{"formula": "V_O + 2 H near the amorphous SiO₂/amorphous InGaZnO₄ interface, model 2", "case": "2.3 Å into the amorphous InGaZnO4 from interface 1", "xc": "r2SCAN meta-GGA", "remark": "one site in one model; the passivant doesn't stay bonded at the defect; the defect moves or rebonds away from this site; its depth differs with its charge; this method missed its lab check", "bond length O-H (q = +4) [angstrom]": 0.982, "harmonic O-H stretch wavenumber, charge state +4 [cm^-1]": 3411, "anharmonic ν̃(O–H) stretch, charge state +4 [cm^-1]": 3135, "harmonic O–²H stretching frequency, charge state +4 [cm^-1]": 2483, "anharmonic O-D LVM wavenumber, q = +4 [cm^-1]": 2338}